First-principles data

* ordered CuBr0.75Cl0.25 (Pm-3m): GFN1-xTB (tight binding) (remark: without LO-TO splitting) maximum zone-center phonon frequency (no LO-TO splitting) 175 cm-1
* NiBe (Pm-3m): PBEsol average DOS within approximately ±0.2 eV of the Fermi level 0.482 states/eV per atom, avg. Fermi velocity vF 4.552 10⁵ m/s, ħω_p (directional average) 6.583 eV, direction-averaged ρλ 6.650 10⁻¹⁶ Ω m²